Computed values

CaZn4Se4Te [#44] by WC -> hole mass (harmonic mean over directions) 0.671 m_e